First-principles data

| Compound | Space group | Case | Theory | Remark | Result |
|---|---|---|---|---|---|
| amorphous In-Zn oxide (In:Zn = 5:1) | - | O atom (bonded to 2 In and 2 Zn at 1.98 to 2.30 Å), defect-free, quenched sample 2 | r²SCAN | such values missed their lab check; a learned potential made the glass | ¹⁷O quadrupolar coupling constant C_Q -2.41 MHz; quadrupolar asymmetry 0.81 |
| the gas-phase dissociative electron attachment e⁻ + ZnEtI → ZnI + C2H5⁻ | - | - | PBE0-D3(BJ)//ωB97X-D3(BJ) | not checked against measurements | minimum energy thermochemically required for the reaction at 0 K 3.07 eV |
| (Sc, F) co-doped anatase TiO2 (1 Sc_Ti + 1 F_O in 16 f.u.) | - | lowest arrangement found, stress-free, space group Pmm2 | DD-PBE0 on r²SCAN+rVV10 geometries | not checked against measurements | calculated band gap 3.61 eV |
| hydroxylated m-ZrO2(-111) at a bridging OH coverage of 4.5 nm⁻² | - | Cl atom (in C3H7Cl2Si; bonded to Si, and to Zr of the surface; Cl-Si 2.25 Å, Cl-surface Zr 2.73 Å) of reacted Si(nPr)Cl3 (split into C3H7Cl2Si (on O and Zr) and Cl (on Zr)), coverage 0.75 per nm² | PBEsol ΔSCF on r²SCAN+rVV10 geometries | its lab check passed, but had no case like this; other products may be lower | Cl 2p3/2 BE (vs. E_vac of the adsorbate-free surface, one-point calibration to experiment) 203.89 eV |
| amorphous In-Ga-Zn-O (In:Ga:Zn = 1:3:6) | - | O atom (bonded to 1 Ga and 2 Zn; 2.67 Å from the defect) at interstitial H (charge -1; as H on metal; nearest metals Zn at 1.6 Å, Ga at 2.4 Å, Zn at 2.8 Å, Zn at 2.9 Å and Zn at 3.0 Å) | r²SCAN | such values missed their lab check; a learned potential made the glass; usually not the lowest form at this charge | ¹⁷O quadrupolar coupling constant C_Q 4.40 MHz; quadrupolar asymmetry 0.59 |
| F2/hydroxylated m-HfO2(-111), OH density 2.3 nm⁻² terminal and 2.3 nm⁻² bridging | - | coverage 0.76 per nm², intact | HSE06-D3//r²SCAN+rVV10 | not checked against measurements; at best metastable, as a reacted form is lower in r2SCAN+rVV10 | adsorption energy (negative if bound) 0.01 eV |
| gaseous [MoBr4]2 | - | - | ωB97M(2)//PBE0-D3(BJ) | a ground state's spin is unsure | energy of the broken-symmetry singlet relative to the quintet 1.7 kJ/mol |
| amorphous In-Zn oxide (In:Zn = 1:1) | - | In atom (bonded to 6 O; 3.56 Å from the defect) at interstitial H (charge +1; as a hydroxyl; nearest metals Zn at 2.5 Å, In at 2.6 Å, In at 2.6 Å, Zn at 2.6 Å and Zn at 2.9 Å) | HSE06 on r²SCAN geometries | such values missed their lab check, which had only other elements; a learned potential made the glass; includes a lasting rearrangement of the glass; the sign means little, as η is near 1 | ¹¹⁵In C_Q -186 MHz |
| α-quartz SiO2 | No. 154 | Na_i defect, with the pure elements as reservoirs | HSE | a lower state may be missing; not checked against measurements | formation energy for EF in the middle of the band gap -0.88 eV; equilibrium charge state for a mid-gap Fermi level 1 e; defect formation energy at the valence band maximum (q = +1) -4.79 eV; defect formation energy at the valence band maximum (q = 0) 2.85 eV |
| Cu (111), bare | - | reaction CoCp2 → Co(C5H5)* + C5H5* (CoCp2 = bis(cyclopentadienyl)cobalt) at a full inhibitor layer of acetylacetone (enol) (bound by Hacac → C5H7O2* + ½ H2; 2.7 per nm²), less one molecule per cell,, 1.48 nm² cell | rev-vdW-DF2//r²SCAN+rVV10 | not checked against measurements; an unconfirmed saddle; the inhibitors move aside, over an unknown barrier | ΔETS (vs. separated reactants) 0.88 eV; activation barrier relative to the adsorbed state 1.93 eV; inhibitor-induced shift in transition-state energy (inhibited minus uninhibited surface, each at its best site) 0.14 eV |
| PtCl2(CO)2 on the Si-terminated PtSi(011) surface (axes b < a < c) | - | - | optB88-vdW//rev-vdW-DF2 | the same calculation in rev-vdW-DF2 missed its lab check on binding energies; a pose with a barely broken bond is lower; some starts fell apart, so it may be short-lived | Gibbs adsorption energy within the harmonic approximation at 200 °C and 10 Pa -0.50 eV; Gibbs adsorption energy within the harmonic approximation at 300 °C and 10 Pa -0.24 eV; Gibbs adsorption energy within the harmonic approximation at 400 °C and 10 Pa 0.03 eV |
| amorphous Al2O3 with 7.2 OH per nm² | - | MoCl5 adsorbed on a full inhibitor layer of ethanol (bound by EtOH + OH* → C2H5O* + H2O; 5.4 per nm²), 1.11 nm² cell | transition-state theory on r²SCAN+rVV10 | not checked against measurements; one patch of a glass that a learned potential made; the slab has a lower form; with estimated vibrations | Arrhenius parameter Ea of molecular desorption at 400 °C 0.92 eV; log10 of the pre-exponential for desorption of the adsorbed molecule without reaction, in s⁻¹, at 400 °C 19.4; lg(k_des/s⁻¹), molecular desorption, T = 250 °C 10.5; lg(k_des/s⁻¹), molecular desorption, T = 400 °C 12.5 |
| reaction HF + GeHF2(GeH3) → GeF3(GeH3) + H2 in aqueous solution | - | undissociated molecules at 1 mol/L in pure water, no explicit solvent | ωB97M-V/SMD//B3LYP-D4 | checked against only a few measurements; the continuum hydrates HF too weakly | G(products) − G(reactants) at 25 °C -48.3 kJ/mol; electronic energy difference ΔEel (products minus reactants) -44.2 kJ/mol |
| perovskite cell of 8 SrHfO3 units with 6 of its strontium atoms replaced by barium | - | one quasi-random cell, stress-free, space group Pmma, pseudocubic axes a ≤ b ≤ c | LDA | the same calculation in PBEsol on the r2SCAN+rVV10 structure missed its lab check; its symmetry isn't settled | high-frequency dielectric constant along a 4.65; high-frequency dielectric constant along b 4.66; ε∞ (E ∥ c) 4.74 |
| interstitial O in amorphous In-Ga-Zn oxide (In:Ga:Zn = 10:1:1) | - | at a site where it rests at charge 0 as a peroxide ion, with O bonded to Zn at 2.10 Å, In at 2.28 Å, and O bonded to In at 2.18 Å, In at 2.19 Å, In at 2.37 Å | HSE06 (relaxed in HSE06) | a learned potential made the glass; not checked against measurements, and a related check on crystals missed; one site in one model; includes a lasting rearrangement of the glass | effective correlation energy U_eff -0.87 eV |
| gas-phase reaction TeMe(NMe2) → TeMe + NMe2 | - | - | ωB97M-V//PBE0-D3(BJ) | not checked against measurements; spin-orbit coupling is treated only roughly | BDE_298 165.1 kJ/mol; ΔG (298 K, 1 bar) 114 kJ/mol; ΔG (500 K, 1 bar) 78 kJ/mol; ΔG (700 K, 1 bar) 44 kJ/mol |